DFT results

When gaseous VCl3(SH)⁺ (singlet, cation of: trichloro(sulfanyl)vanadium) is calculated with ωB97X-D3(BJ), the Hirshfeld charge on the V atom is 0.41 e, the least positive Hirshfeld charge on one Cl atom is 0.09 e, the most positive Hirshfeld charge on one Cl atom is 0.14 e and the Hirshfeld charge on the sulfanyl ligand is 0.27 e. When an Al atom (bonded to 2 C and Cl, and to O of the surface) of intact adsorbed AlMe2Cl on Ir(111) with a quarter monolayer of O adsorbed at fcc hollows in a (2×2) pattern (areal coverage of 0.98 per square nanometer) is calculated with PBEsol ΔSCF on r²SCAN+rVV10 geometries (remark: not checked against measurements; at best metastable, as a reacted form is lower), the core-level Al 2p3/2 binding-energy shift (relative to Al bonded to 2 C and Cl in gaseous AlMe2Cl, after adding the adsorbate-free surface's work function) is -2.11 eV. When the 10 O atoms (those within 4 Å of the defect) at an O vacancy holding one H (charge -1; as H on metal; the missing O was bonded to 2 Ga and 1 Zn; nearest metals Ga at 2.0 Å, Ga at 2.2 Å, In at 2.6 Å, Zn at 2.6 Å and Ga at 3.3 Å) in InGaZnO4 in a low-density amorphous state at 5.24 g/cm³ is calculated with r2SCAN meta-GGA (remark: not checked against measurements; a learned potential made the glass; it may ionize in a larger cell; metals trap two of the electrons, and in HSE06 such forms are almost never as stable as charge +1; without the cell's charged background, about 0.2 eV higher per unit of positive charge), the mean initial-state O 1s binding-energy shift (relative to the same atoms without the defect) is -0.12 eV. When gaseous NbBr2 is calculated with PBE0-D3(BJ), the Nb-Br distance (centre to ligand) is 2.436 Å, the intrinsic atomic orbital charge on the central Nb is 0.72 e and the Bader charge on the central Nb is 1.18 e. When an In atom (bonded to 5 O; 2.96 Å from the defect) at an O vacancy holding one H (charge +1; as H on metal; the missing O was bonded to 3 In; nearest metals In at 2.1 Å, In at 2.2 Å, In at 2.4 Å, In at 3.1 Å and In at 3.2 Å) in amorphous In-Ga-Zn oxide (In:Ga:Zn = 4:2:3) is calculated with LAK on r²SCAN geometries (remark: such values missed their lab check, which had only other elements; a learned potential made the glass; the sign means little, as η is near 1), the quadrupole coupling C_Q of ¹¹⁵In is -213 MHz. When the reaction HfCp(NMe2)3 → C11H22HfN3* + H* (by C-H scission; HfCp(NMe2)3 = (cyclopentadienyl)tris(dimethylamido)hafnium) at a full inhibitor layer of isopropanol (bound by iPrOH → C3H7O* + ½ H2; 4.0 per nm²) on W(110) (clean surface) (1.48 nm² supercell) is calculated with optB88-vdW//r²SCAN+rVV10 (remark: not checked against measurements), the reaction energy (from the separated reactants to the adsorbed products) is 0.76 eV. We ran ωB97M-V//ωB97X-D3(BJ) on the gas-phase dissociation CF3CF=CH2⁺ → CF3CFCH + H⁺ (parent molecule: 2,3,3,3-tetrafluoropropene) (remark: not checked against measurements) and found that its dissociation energy at 0 K is 7.76 eV. We ran transition-state theory on HSE06-D3(BJ)//r²SCAN+rVV10 on the reaction [C2H3O2]* + Mo(MeCp)(CO)2(NO) → [C2H3O2]Mo(MeCp)(CO)(NO)* + CO (Mo(MeCp)(CO)2(NO) = dicarbonyl(methylcyclopentadienyl)(nitrosyl)molybdenum) at a full inhibitor layer of acetic acid (bound by AcOH + NH2* → C2H3O2* + NH3; 4.3 per nm²), less one molecule per cell, on amorphous Si3N4 with 4.3 NH2 and 4.3 NH per nm² (1.16 nm² cell, gas at 10 Pa) (remark: not checked against measurements; its edge-sharing tetrahedra may be unusually reactive; one patch of a glass that a learned potential made; the slab has a lower form; with estimated vibrations) and found that its log10 of the net rate per site in s⁻¹, ignoring competing reactions (150 °C) is -12.4, its log10 of the net rate per site in s⁻¹, ignoring competing reactions (250 °C) is -10.2 and its log10 of the net rate per site in s⁻¹, ignoring competing reactions (350 °C) is -8.7.